Calculated properties

Zn2HgBe2Te5 (I-4m2) was studied in PBEsol, where its atomic volume equals 27 Å3/atom.

Within evGW0@r2SCAN, La2STeH2 (P-3m1) (+1% strain applied along the [1-100] axis) is found to have a calculated electronic band gap of 3.2 eV.

Within DD-r2SCANH, ordered AlP0.5As0.5 (Pmn2_1) (-2.4% strain applied along the [010] axis) is found to have a calculated electronic band gap of 2.4 eV.

SiO2 (P2_12_12_1) was studied in HLE17, where its orientationally averaged effective hole mass (harmonic average) equals 2.082 mₑ.

Within r2SCAN, PtCo3Fe3Mn (Pmm2) (biaxial ε∥ = +1.6%, (010) plane) is found to have a calculated electronic band gap of 0.0 eV.

Within SCAN, CsCl-type InTe is found to have a near-Fermi-level density of states (DOS, window half-width ≈ 0.2 eV) of 0.615 states/eV per atom and a mean carrier speed at the Fermi energy of 7.581 10⁵ m/s.

CoMn2Si3 (Cmmm) (+3% strain applied along the [100] axis) was studied in CHGNet 0.3.0 (machine-learned potential), where its atomic volume equals 13 Å3/atom.

Within r2SCAN-L, SnIn2Pd6Sb (P-6m2) (in the unit cell of Ni6In2SnSb) is found to have a near-Fermi-level density of states (DOS, window half-width ≈ 0.2 eV) of 0.359 states/eV per atom.

Cu2Se (P-3m1) was studied in HSE06 (remark: doubtful), where its mean carrier speed at the Fermi energy equals 5.047 10⁵ m/s.

Within PBEsol+DMFT, Rh2MnSb (I4/mmm) is found to have a largest local d moment surviving at long times in the paramagnet of 3.749 μB and a largest unscreened (instantaneous) d-shell local moment of 3.867 μB.

CrCdF6 (R-3) was studied in PBEsol, where its maximum site-projected spin moment equals 1.904 μB.

PbBi2SrO6 (R3) (in the unit cell of SrBi2TiO6) was studied in HSE06, where its calculated electronic band gap equals 3.2 eV.

Within HSE06, Nb2VNi (Ama2) (+1.6% uniaxial strain along [010]) is found to have an atomic volume of 15 Å3/atom.

Sb5Se4 (I4/m) was studied in PET-OMAD-S (machine-learned potential) (remark: without LO-TO splitting), where its top zone-centre optical mode equals 215 cm⁻¹.

Within PET-MAD-S 1.6 (machine-learned potential), W5Sn (Cmmm) is found to have an atomic volume of 16 Å3/atom.

Ga6Co5Os (Immm) was studied in PBEsol, where its calculated electronic band gap equals 0.0 eV.

SnTeSe4 (C2/m) was studied in LDA (remark: doubtful: the gap is so narrow that the bands may be crossed or inverted), where its calculated electronic band gap equals 0.1 eV.

Within r2SCAN, Al6CuPt (P4/mmm) is found to have a lattice parameter a of 3.951 Å, a c of 7.647 Å, a volumetric mass density of 5.850 g cm⁻³, a mean nearest-neighbour (NN) spacing of 2.671 Å, a minimum first-shell distance around Al of 2.631 Å and a maximum first-shell Al–neighbour separation r_max of 2.873 Å.

Pd3ScIn2 (P4/mmm) was studied in PET-OMat-S (machine-learned potential), where its stiffness matrix element C44 equals 42.52 GPa, its VRH Poisson's ratio equals 0.370, its longitudinal sound velocity vl (polycrystalline) equals 3.982 km/s, its transverse acoustic velocity vT in polycrystalline form equals 1.811 km/s and its Debye temperature from elastic constants equals 231.3 K.

Within r2SCAN, SmNaRb2Cl6 (Fm-3m) (in the unit cell of Cs2NaSmCl6) is found to have a near-Fermi-level density of states (DOS, window half-width ≈ 0.2 eV) of 0.836 states/eV per atom, a spin polarisation of the electronic states near the Fermi level of 100 % and a maximum site-projected spin moment of 4.978 μB.

AlRu2B2 (Cmmm) was studied in RPA@PBEsol (remark: doubtful: it includes the strain energy of another functional's geometry), where its enthalpy of formation equals -0.3 eV/atom.

Within rVV10, ScAgSe2 (R-3m) is found to have an electron effective mass of 1.10 mₑ.

Within PET-OMat-S (machine-learned potential), ordered Bi2S0.5Se2.5 (C2/m) is found to have a minimum optical phonon frequency ω_min at the Γ point (imaginary modes negative) of -39.74 cm⁻¹.

InGaAl4Bi2Sb4 (Cm) was studied in mBJ, where its calculated minimum direct band gap equals 0.554 eV.

Within r2SCAN, PdFeZr2 (P4/mmm) (spiral order, spins rotating in 120° steps) is found to have a net magnetic moment μ of 0.0 Bohr magnetons per atom.

Within SevenNet-l3i5+D3(BJ) (machine-learned potential), NbOBrI2 (C2/m) (P = 1 GPa) is found to have an atomic volume of 28 Å3/atom.

Within MS-B86bl, beta-Cr2N is found to have a near-Fermi-level density of states (DOS, window half-width ≈ 0.2 eV) of 1.019 states/eV per atom.

CoMnCaBaO5 (I4/mmm) was studied in r2SCAN, where its near-Fermi-level density of states (DOS, window half-width ≈ 0.4 eV) equals 0.215 states/eV per atom, its spin polarisation of the electronic states near the Fermi level equals -60.29 % and its maximum site-projected spin moment equals 3.338 μB.

Sn2CaPbO6 (P4/mmm) was studied in mBJ, where its calculated minimum direct band gap equals 3.158 eV.

Within rVV10, PbH3F (Pnma) is found to have a minimum optical phonon frequency ω_min at the Γ point (imaginary modes negative) of 21.35 cm⁻¹.

Within HSE06, Mo4GeC2As (P-6m2) is found to have an atomic volume of 13 Å3/atom.

Within r2SCAN+D3(BJ)-ATM, C22H32Te4 (P-1) is found to have a minimum optical phonon frequency ω_min at the Γ point (imaginary modes negative) of 21.04 cm⁻¹.